Calculated properties

We ran harmonic transition-state theory on RPBE//rev-vdW-DF2 on the reaction AlCpCl* → Al(Cp)* + Cl* on Al-terminated NiAl(100) (remark: an adsorbate's ring lies on the surface, and has nearly left its metal) and found that its log10 k_fwd (s⁻¹) at 200 °C is 8.6, its log10 k_fwd (s⁻¹) at 300 °C is 9.3, its log10 k_fwd (s⁻¹) at 400 °C is 9.9 and its log10 of the reverse reaction rate per site in s⁻¹ at unit coverages and 300 °C is 7.6.